First-principles data

According to r²SCAN-D4//ωB97X-D3(BJ), dissociative electron attachment to gas-phase ZnCl yielding Cl⁻ and Zn (remark: not checked against measurements) has a thermochemical threshold at 0 K of -1.22 eV.
According to CCSD(T)//ωB97X-D3(BJ), the gas-phase dissociative electron attachment e⁻ + MoOBr3 → MoBr3 + O⁻ (remark: not checked against measurements; some of this molecule's thresholds have a large triples correction) has a thermochemical threshold at 0 K of 4.82 eV.
At the transition-state theory on ωB97M-V//r²SCAN+rVV10 level, the reaction Si2H6(g) + H* → Si2H5* + H2(g) (exchange with a surface group; the molecule's Si atom gives one of its own H atoms to the leaving group, and takes the surface's) at a surface Ge atom on Ge(111):H (1.25 nm² surface cell) (remark: not checked against measurements) shows a common logarithm of the barrier-crossing frequency per free site, in s⁻¹, from the gas at 1 Torr and 300 °C of -13.0, a common logarithm of the barrier-crossing frequency per free site, in s⁻¹, from the gas at 1 Torr and 400 °C of -10.4, a common logarithm of the barrier-crossing frequency per free site, in s⁻¹, from the gas at 1 Torr and 500 °C of -8.4, a log10 of the rate constant in s⁻¹ from the adsorbed state at 300 °C of -5.3, a log10 of the rate constant in s⁻¹ from the adsorbed state at 400 °C of -2.5 and a log10 of the rate constant in s⁻¹ from the adsorbed state at 500 °C of -0.4.
According to r²SCAN+rVV10, the etch step (*O)3Si(OH) + HF(g) → (*O)3SiF + H2O(g) (HF replacing OH, with a neighbouring group of the surface as the proton's relay) on hydroxylated low-cristobalite SiO2(101) with 4.9 non-geminal silanols per nm² (1.63 nm² surface cell) (remark: not checked against measurements) has an adsorption energy before reaction (negative if bound) of -0.72 eV, a ΔE_rxn (separated reactants → separated products) of -0.26 eV, an overall reaction energy at the most favorable site found, separated reactants to separated products of -0.34 eV, a ΔE_rxn (separated reactants → adsorbed products, before desorption) of -0.53 eV and a desorption energy of the volatile product of 0.27 eV.
According to ωB97M-V//PBE0-D3(BJ), the gas-phase reaction Si(NMe2)3(hfac) → Si(NMe2)3 + hfac (hfac: hexafluoroacetylacetonato) (remark: not checked against measurements) has a bond strength as the dissociation enthalpy at T = 298 K of 477.9 kJ mol⁻¹, a free energy change ΔG for the reaction at 298 K, 1 bar of 408 kJ mol⁻¹, a free energy change ΔG for the reaction at 500 K, 1 bar of 359 kJ mol⁻¹ and a free energy change ΔG for the reaction at 700 K, 1 bar of 310 kJ mol⁻¹.
According to ωB97M-V//ωB97X-D3(BJ), the dissociation of an isolated B(O)H molecule into BO and H⁻ upon capture of a free electron (remark: not checked against measurements) has a thermochemical threshold at 0 K of 4.09 eV.
At the rev-vdW-DF2 level, an adlayer of atomic N on N-terminated ε-TaN(10-11) (surface cell area 1.12 nm²) (remark: not checked against measurements; lies above a mixture of thinner and denser layers in rev-vdW-DF2) shows an adsorbate formation energy averaged over the layer, 5.4 nm⁻², with the chemical potential set by N2(g) of -0.78 eV.
At the PBE0-D3(BJ)//ωB97X-D3(BJ) level, the gas-phase dissociative electron attachment e⁻ + EtOH → OEt⁻ + H (parent molecule: ethanol) (remark: not checked against measurements) shows a thermochemical threshold at 0 K of 2.70 eV.
According to ωB97M-V//PBE0-D3(BJ), the gas-phase reaction SnMe(NMe2)3 + HF → SnMeF(NMe2)2 + HNMe2 (remark: not checked against measurements; the reactants first form a complex; the barrier from the reactants' complex may be much higher) has a one-step barrier height in enthalpy at 298 K with respect to the free reactants of -59.1 kJ mol⁻¹, an apparent Gibbs free energy barrier of the single step at 298 K and 1 bar, relative to infinitely separated reactants of -15 kJ mol⁻¹, an apparent Gibbs free energy barrier of the single step at 500 K and 1 bar, relative to infinitely separated reactants of 16 kJ mol⁻¹ and an apparent Gibbs free energy barrier of the single step at 700 K and 1 bar, relative to infinitely separated reactants of 46 kJ mol⁻¹.
At the CCSD(T)//ωB97X-D3(BJ) level, gaseous IrOI2 (name: diiodooxoiridium) (remark: not checked against measurements; probably a little low, as the bonds to iodine come out too short) shows an EA (vertical) of 2.51 eV and a vertical electron detachment energy of the anion of 3.13 eV.
According to RPBE, Ga diffusion along the Σ9 (221)[1-10] STGB in fcc Al (remark: the same calculation in r2SCAN missed its lab check) has a substitutional gallium energy relative to the most stable gallium state there of 0.00 eV, a ΔE(Ga_Al–V_Al) vs. the lowest-energy Ga configuration there of 0.42 eV and a ΔE_int for Ga (interstitial or interstitialcy, relative to the most stable Ga state there) of 0.48 eV.
At the HSE06 on r²SCAN geometries (VASP) level, Fe_Ga at the (111) CTB in GaAs (space group F-43m) (rotation twin, charge state 0, relative to the same site in the bulk) (remark: not checked against measurements) shows a relative energy of the site in a hexagonally stacked layer 1.2 Å from the fault centre towards the anion-terminated face of -0.023 eV and a segregation energy in a cubic-stacked layer 2.0 Å from the fault centre towards the cation face of -0.008 eV.
At the binary-encounter-Bethe (BEB) theory on Hartree-Fock orbitals with an ωB97M-V threshold level, gaseous Si(NMe2)2(NEtMe) (name: bis(dimethylamido)(ethylmethylamido)silicon) (remark: not checked against measurements) shows a total ionisation cross section σ_ion for 50 eV electrons of 27.0 Å², a total ionisation cross section σ_ion for 70 eV electrons of 28.7 Å², a total ionisation cross section σ_ion for 100 eV electrons of 28.0 Å², a total ionisation cross section σ_ion for 200 eV electrons of 22.2 Å², a total ionisation cross section σ_ion for 500 eV electrons of 13.0 Å² and a total ionisation cross section σ_ion for 1000 eV electrons of 7.88 Å².
According to LDA, HfO2:Ca (Pca2₁, 6.25% cation-site substitution, 3.12% of O sites vacant for charge balance) ((001) film, -2% biaxial strain, Hf30Ca2O62 SQS cell, single domain, axis 1 = long axis, axis 3 ∥ P (fluorite reference)) (remark: not checked against measurements) has an e33 of -0.79 C/m2, an e31 of -0.18 C/m2, an e32 of -1.49 C/m2, an e15 of 0.11 C/m2 and an e24 of 0.73 C/m2.
At the rev-vdW-DF2 level, a 2-atom Co cluster on Si(110), with one H on each top Si atom (lowest form found, including any reaction with the surface) (remark: the same calculation in r2SCAN+rVV10 missed its lab check; it reacts with the surface, and a lower structure may well be missing) shows an Eb/n relative to isolated adatoms (positive = attractive) of 0.41 eV, an energy per atom above the bulk-metal reference of 1.56 eV and a cluster binding energy per atom with respect to atoms in vacuum (> 0 if bound) of 3.61 eV.
At the HSE06 level, the (P_Si + H_i) complex in sinoite (Si2N2O) (q = -1, S = 1/2, approximately C1 symmetry) (remark: this charge is never the stable one) shows a net unpaired spin on all hydrogen atoms combined of 0.00 electrons, a net unpaired spin on all nitrogen atoms combined of 0.20 electrons, a net unpaired spin on all oxygen atoms combined of 0.08 electrons, a net unpaired spin on all phosphorus atoms combined of 0.68 electrons and a net unpaired spin on all silicon atoms combined of 0.04 electrons.
According to r²SCAN, the 12 O atoms (those within 4 Å of the defect) at an O vacancy holding one H (charge -1; as H on metal; the missing O was bonded to 1 In and 2 Ga; nearest metals Ga at 1.8 Å, Ga at 1.8 Å, In at 2.1 Å, Ga at 3.6 Å and Ga at 3.6 Å) in amorphous oxide with a metal composition of In:Ga:Zn = 2:3:1 (remark: not checked against measurements; a learned potential made the glass; it may ionize in a larger cell; metals trap two of the electrons, and in HSE06 such forms are almost never as stable as charge +1; without the cell's charged background, about 0.2 eV higher per unit of positive charge) has a mean O 1s ΔBE (initial state, same atoms, defective minus defect-free) of -0.12 eV.
At the HSE06 on r²SCAN geometries level, a Zn atom (bonded to 5 O at 1.92 to 2.28 Å) in amorphous oxide with a metal composition of In:Ga:Zn = 3:1:1 (pristine, quenched model 1) (remark: such values missed their lab check; a learned potential made the glass) shows a nuclear quadrupole coupling constant C_Q of ⁶⁷Zn of -22.1 MHz.
At the r²SCAN level, the Mo_Cu + H_i defect complex in Cu (space group Fm-3m) (108-atom host supercell) (remark: not checked against measurements; only an order of magnitude, with no vibrational entropy) shows an equilibrium log₁₀[c_pair/(c1 c2)] in dilute solution at 100 °C (c1 and c2 for unpaired atoms, all concentrations per host atom) of 3.7 and an equilibrium log₁₀[c_pair/(c1 c2)] in dilute solution at 400 °C (c1 and c2 for unpaired atoms, all concentrations per host atom) of 2.5.
At the HSE06-D3//r²SCAN+rVV10 level, HfCp(NMe2)3 adsorbed on bare bixbyite In2O3(111) (non-dissociative adsorption, θ = 0.56 nm⁻²) (remark: not checked against measurements) shows an adsorption energy E_ads (negative = exothermic) of -2.75 eV.
At the ωB97X-D3(BJ) level, gaseous CoMe(CO)4⁺ (doublet, cation of: tetracarbonyl(methyl)cobalt) shows a length of the shortest bond between central Co and ligand C of 1.897 Å, a maximum centre-to-ligand Co–C distance of 2.005 Å, a narrowest C–Co–C angle of 83 ° and a θ_max(C–Co–C) of 171 °.
According to ωB97M-V without VV10//ωB97X-D3(BJ), gaseous Al2Cl6 (name: aluminium trichloride dimer) (remark: not checked against measurements) has an average static electronic dipole polarizability of 18.2 Å3.
According to r²SCAN+rVV10 with HSE06 band edges, a Pd_W center in 2H-WSe2 (growth conditions chosen to minimise the dopant's formation energy, chemical potentials of -0.55 eV (Pd) and -1.41 eV (W) referenced to the elements) (remark: not checked against measurements) has a ΔEf(q = +2) with the Fermi energy at the VBM of 2.83 eV.
According to harmonic transition-state theory on rev-vdW-DF2, the reaction CO2* → CO* + O* on Ru(10-15) precovered with 8.9 O per nm² (1.35 nm² cell) (remark: this method missed its lab check on clean surfaces' barriers; the layer rearranges into a higher form than its reference, and a lower one may exist; the barrier may be too high, as the path starts above the reactants' lowest state; the search may have missed a lower arrangement of the layer) has a log10(k_rev/s⁻¹) at 300 °C, per site at unit coverages of 6.6.
At the PBE0-D3(BJ)//ωB97X-D3(BJ) level, the gas-phase dissociative electron attachment e⁻ + MoMeCl2 → MoMeCl + Cl⁻ (remark: not checked against measurements) shows a thermochemical threshold at 0 K of 0.54 eV.
At the CCSD(T)//ωB97X-D3(BJ) level, the gas-phase ion-pair formation e⁻ + CF3CH2CH3 → CF3CH2⁻ + CH3⁺ + e⁻ (parent molecule: 1,1,1-trifluoropropane) (remark: not checked against measurements) shows a thermochemical threshold at 0 K of 12.36 eV.
At the r²SCAN level, N_Sb at the (111) CTB in GaSb (space group F-43m) (rotation-type twin, total supercell charge 0) (remark: not checked against measurements) shows an E_seg at the site nearest the fault plane, negative for binding of 0.020 eV, an E_seg at the most stable site near the fault, negative for binding of 0.000 eV and a change in fault energy per 1% of sites, estimated for a dilute random solid solution of -0.5 mJ/m².
According to transition-state theory on r²SCAN+rVV10, tricarbonyl(trimethylenemethane)ruthenium adsorbed on a full inhibitor layer of butanal (bound by butanal → C4H7O* + H*; 3.8 per nm²), less one molecule per cell, on bare (001) face of TiSi2 in the C54 structure (Strukturbericht notation) (1.57 nm² periodic slab, gas held at 10 Pa) (remark: not checked against measurements; the inhibitors move aside, over an unknown barrier; the slab has a lower form; with estimated vibrations) has a log10 θ_mol,eq (fractional, non-reactive) at 250 °C of -6.9.
According to r²SCAN with HSE06 band edges, a Si_i center in ordered Ga0.125Al0.875N (space group Cm) (atomically ordered alloy) (remark: a lower state may be missing; the host's gap may be too narrow) has a (−/0) acceptor level above the valence band of 4.24 eV, a (−/0) acceptor level below the conduction band of 0.99 eV, a (2−/−) double acceptor level above the valence band of 4.57 eV and a (2−/−) double acceptor level below the conduction band of 0.66 eV.
According to ωB97M-V//PBE0-D3(BJ), the gas-phase reaction ZrCp2Cl2 + H2O → ZrCpCl2(OH) + CpH (remark: not checked against measurements; the barrier from the reactants' complex may be much higher) has a one-step barrier height in enthalpy at 298 K with respect to the free reactants of 94.4 kJ mol⁻¹, an apparent Gibbs free energy barrier of the single step at 298 K and 1 bar, relative to infinitely separated reactants of 137 kJ mol⁻¹, an apparent Gibbs free energy barrier of the single step at 500 K and 1 bar, relative to infinitely separated reactants of 167 kJ mol⁻¹ and an apparent Gibbs free energy barrier of the single step at 700 K and 1 bar, relative to infinitely separated reactants of 197 kJ mol⁻¹.
At the rev-vdW-DF2//r²SCAN+rVV10 level, SiHCl3 adsorbed on hydroxylated anatase TiO2(001), with 4.7 terminal OH per nm² (coverage 0.78 per nm², intact) (remark: not checked against measurements; distant slab atoms move, so it may depend on the cell's size; the real surface's reconstruction is left out) shows an adsorption energy E_ads (negative = exothermic) of -0.55 eV.
At the r²SCAN level, Al substituting for Ru at the Σ7 (321)[-111] symmetric tilt grain boundary in CsCl-type RuAl (occupying an Ru lattice site 1.2 Å away from the interface plane, one antisite in 1.00 nm²) (remark: not checked against measurements) shows an E_seg relative to a substitutional site in bulk RuAl (negative if bound) of -0.51 eV.